{"formula": "Zr3HfC2", "sg": "P-3m1", "case": "tantalum atom occupying a hafnium lattice site (Ta_Hf), 25% Ta doping", "xc": "revTPSS", "electronic DOS in a window of about ±0.4 eV centered on the Fermi energy [states/eV per atom]": 0.795}
{"formula": "AlCu2Pt", "sg": "I-4m2", "case": "germanium atom occupying an aluminum lattice site (Ge_Al), sublattice concentration 1/8", "xc": "r2SCAN+SOC", "electronic DOS in a window of about ±0.4 eV centered on the Fermi energy [states/eV per atom]": 0.338}
{"formula": "W2N3", "sg": "P6_3/mmc", "case": "phosphorus atom occupying a nitrogen lattice site (P_N) (3-fold site), sublattice concentration 1/24", "xc": "r2SCAN+rVV10", "electronic DOS in a window of about ±0.4 eV centered on the Fermi energy [states/eV per atom]": 0.317}
{"formula": "A15 Ta3Au", "sg": "Pm-3n", "case": "Mn substituting for Au, 1 in 8", "xc": "HSE12s", "electronic DOS in a window of about ±0.4 eV centered on the Fermi energy [states/eV per atom]": 0.828}
{"formula": "Ca3InO", "sg": "Pm-3m", "case": "Hf substituting for Ca, 1 in 21", "xc": "N12", "electronic DOS in a window of about ±0.4 eV centered on the Fermi energy [states/eV per atom]": 0.474}
{"formula": "ZnPtBa", "sg": "P6_3/mmc", "case": "neutral vacant zinc site (Va_Zn), 24-atom host supercell", "xc": "r2SCAN+SOC", "remark": "doubtful", "electronic DOS in a window of about ±0.4 eV centered on the Fermi energy [states/eV per atom]": 0.402}
{"formula": "PbSn3Mo12", "sg": "Fm-3", "xc": "r²SCAN", "electronic DOS in a window of about ±0.4 eV centered on the Fermi energy [states/eV per atom]": 0.565, "alloy formation enthalpy from the Pm-3n parent compounds Mo3Sn and Mo3Pb [meV per atom]": -0.390}
{"formula": "RhSc4Mg3", "sg": "P4/mmm", "case": "neutral vacant scandium site (Va_Sc) (12-fold site), 32-atom host supercell", "xc": "r²SCAN", "electronic DOS in a window of about ±0.4 eV centered on the Fermi energy [states/eV per atom]": 0.807, "degree of spin polarisation around EF [%]": 5.81, "maximum spin magnetic moment on a single atom [Bohr magnetons]": 0.463}
{"formula": "Ni5Ir5La2", "sg": "Pmmm", "xc": "HSE03", "electronic DOS in a window of about ±0.4 eV centered on the Fermi energy [states/eV per atom]": 0.619}
{"formula": "Fe3MnHf4", "sg": "P4/mmm", "case": "neutral vacant hafnium site (Va_Hf) (next to 4 Fe and 4 Mn), 32-atom host supercell", "xc": "PBEsol", "electronic DOS in a window of about ±0.4 eV centered on the Fermi energy [states/eV per atom]": 0.739, "degree of spin polarisation around EF [%]": -31.51, "total spin moment ms of the cell [Bohr magnetons]": 5.251, "maximum spin magnetic moment on a single atom [Bohr magnetons]": 1.480}
{"formula": "6R-TaSe2", "xc": "TASK", "electronic DOS in a window of about ±0.4 eV centered on the Fermi energy [states/eV per atom]": 0.510}
{"formula": "Ag4YMg8", "sg": "C2/m", "case": "neutral vacant silver site (Va_Ag), 26-atom host supercell", "xc": "HSE06", "electronic DOS in a window of about ±0.4 eV centered on the Fermi energy [states/eV per atom]": 0.449}
{"formula": "ZnAu2Pd2", "sg": "Fmmm", "xc": "r2SCAN+SOC", "electronic DOS in a window of about ±0.4 eV centered on the Fermi energy [states/eV per atom]": 0.273}
{"formula": "Ga3In5Ba2", "sg": "P-4m2", "xc": "LDA", "electronic DOS in a window of about ±0.4 eV centered on the Fermi energy [states/eV per atom]": 0.321}
{"formula": "Ti3Co2Ge4", "sg": "C2/m", "xc": "mBEEF", "electronic DOS in a window of about ±0.4 eV centered on the Fermi energy [states/eV per atom]": 0.651}
{"formula": "ZnTi2N MAX phase", "case": "fluorine atom occupying a nitrogen lattice site (F_N), sublattice concentration 1/8", "xc": "HSE06", "electronic DOS in a window of about ±0.4 eV centered on the Fermi energy [states/eV per atom]": 0.370}
{"formula": "Al2Cu2NbTa", "sg": "Amm2", "case": "neutral aluminum on the copper site (Al_Cu) (site 2 of 3), 36-atom host supercell", "xc": "HSEsol", "electronic DOS in a window of about ±0.4 eV centered on the Fermi energy [states/eV per atom]": 0.379}
{"formula": "MoTa6", "sg": "I4/mmm", "xc": "PBEsol", "electronic DOS in a window of about ±0.4 eV centered on the Fermi energy [states/eV per atom]": 1.162}
{"formula": "Ir4La2MgSi3", "sg": "C222", "case": "gold atom occupying an iridium lattice site (Au_Ir) (site 2 of 3), sublattice concentration 1/12", "xc": "HSE06", "electronic DOS in a window of about ±0.4 eV centered on the Fermi energy [states/eV per atom]": 0.447}
{"formula": "Nb3S4", "sg": "P6_3/m", "case": "bromine atom occupying a sulfur lattice site (Br_S) (6-fold site), sublattice concentration 1/16", "xc": "MS-B86bl", "electronic DOS in a window of about ±0.4 eV centered on the Fermi energy [states/eV per atom]": 0.407}
{"formula": "WSi5C6", "sg": "P2", "case": "boron atom occupying a carbon lattice site (B_C) (next to 3 Si and 1 W), sublattice concentration 1/12", "xc": "PBEsol", "electronic DOS in a window of about ±0.4 eV centered on the Fermi energy [states/eV per atom]": 0.351}
{"formula": "SnInCu", "sg": "R-3m", "case": "neutral vacant copper site (Va_Cu), 24-atom host supercell", "xc": "HISS", "electronic DOS in a window of about ±0.4 eV centered on the Fermi energy [states/eV per atom]": 0.333}
{"formula": "VW2Ta5C8", "sg": "Cm", "case": "neutral vacant carbon site (Va_C) (next to 6 Ta), 48-atom host supercell", "xc": "r2SCAN+SOC", "electronic DOS in a window of about ±0.4 eV centered on the Fermi energy [states/eV per atom]": 0.350}
{"formula": "Co9Ir", "sg": "P-6m2", "xc": "AM05", "electronic DOS in a window of about ±0.4 eV centered on the Fermi energy [states/eV per atom]": 1.077, "degree of spin polarisation around EF [%]": -34.18, "maximum spin magnetic moment on a single atom [Bohr magnetons]": 1.612}
{"formula": "VMo3S3Te5", "sg": "P1", "xc": "r²SCAN", "electronic DOS in a window of about ±0.4 eV centered on the Fermi energy [states/eV per atom]": 0.310}
{"formula": "SrAg2Al5", "sg": "Immm", "case": "neutral Al vacancy (2-fold site), 32-atom cell", "xc": "r²SCAN", "electronic DOS in a window of about ±0.4 eV centered on the Fermi energy [states/eV per atom]": 0.283}
{"formula": "Al4Ni3Ru", "sg": "Cmmm", "xc": "rev-vdW-DF2", "electronic DOS in a window of about ±0.4 eV centered on the Fermi energy [states/eV per atom]": 0.464}
{"formula": "Ag11CuTi4", "sg": "Pm-3m", "xc": "r²SCAN", "electronic DOS in a window of about ±0.4 eV centered on the Fermi energy [states/eV per atom]": 0.789}
{"formula": "Al4Cu5Ni", "sg": "P3m1", "case": "indium atom occupying an aluminum lattice site (In_Al) (site 2 of 4), 8.33% In doping", "xc": "HSE06", "electronic DOS in a window of about ±0.4 eV centered on the Fermi energy [states/eV per atom]": 0.263, "degree of spin polarisation around EF [%]": -4.65, "maximum spin magnetic moment on a single atom [Bohr magnetons]": 1.220}
{"formula": "L12 FePd3", "sg": "Pm-3m", "case": "Sb substituting for Fe, 25% Sb", "xc": "revTPSS", "electronic DOS in a window of about ±0.4 eV centered on the Fermi energy [states/eV per atom]": 0.859, "degree of spin polarisation around EF [%]": -42.46, "total spin moment ms of the cell [Bohr magnetons]": 12.95, "maximum spin magnetic moment on a single atom [Bohr magnetons]": 3.312}
{"formula": "AlCoHf", "sg": "P31m", "xc": "HSE06", "electronic DOS in a window of about ±0.4 eV centered on the Fermi energy [states/eV per atom]": 0.476}
{"formula": "xifengite (Fe5Si3)", "case": "lithium atom occupying a silicon lattice site (Li_Si), sublattice concentration 1/12", "xc": "PBEsol", "electronic DOS in a window of about ±0.4 eV centered on the Fermi energy [states/eV per atom]": 0.937, "degree of spin polarisation around EF [%]": -32.60, "total spin moment ms of the cell [Bohr magnetons]": 30.3, "maximum spin magnetic moment on a single atom [Bohr magnetons]": 2.273}